compound  space group  case  method  volume [Å³ per atom]
Hf2SnSiO8  I-4m2, #119  +3% biaxial strain parallel to (001)  PBEsol  12.5
Ga2BAs3  P3m1, #156  pressurized to 1 GPa  SevenNet-0 (machine-learned potential)  19.7